formula, functional, work of separation per unit area [J m-2], closest atomic contact across the interface [Å], interface dipole [eV]
monoclinic AlGa3N4(010) [wurtzite (11-20)]/α-B6O(01-12) interface, r²SCAN+rVV10, 3.63, 1.52, -0.74